First-principles data

Within PET-OMat-S (machine-learned potential), tetragonal YTi<sub>2</sub>InC (P4/mmm) is found to have a lowest optical phonon frequency at Γ (imaginary shown as negative) of 81.71 1/cm.